Computed values

- GdIn7Se20 (P1), (001) surface: r2SCAN+rVV10 specific surface energy 0.23 J m-2
- Ta21Se4S3 (C2/m): r2SCAN K0 119 GPa
- LiNaRb6Si8 (P213), nonmagnetic calculation: r2SCAN+rVV10 enthalpy of formation -0.14 eV/atom
- Ba2NbO6Zr (R-3m): r2SCAN volume 15.0 Å³ per atom
- Ga8Li7Te16Tl (P-4), (201) surface: r2SCAN specific surface energy 0.35 J m-2
- As2CaRh3 (C2/m), neutral Va_Ca, Ca-rich chemical potentials: r2SCAN formation enthalpy 3.68 eV
- Hf3NSi3TaW (P6322): r2SCAN magnetization M 0.00 Bohr magnetons per atom
- B3Ba4CaKO9Te (I4/mcm): r2SCAN calculated smallest direct gap 1.78 eV, calculated SOC-corrected band gap 1.76 eV
- Cr3MgSe4 (I4/mmm): r2SCAN volume 19.3 Å³ per atom
- AlLaMgN4Si (P31): an estimate of Ce³⁺'s light (r2SCAN+U ΔSCF and a learned potential's force constants) estimated Stokes shift for trivalent cerium 0.24 eV, estimated FWHM of each of the two Ce³⁺ emission bands at 300 K 214 meV
- RbTa3Mo6Si18N36 (P-6m2): r2SCAN rigidity modulus 45 GPa, elastic modulus (E) 113 GPa
- Mg4NbRh4Ti (Cmmm): r2SCAN K0 101 GPa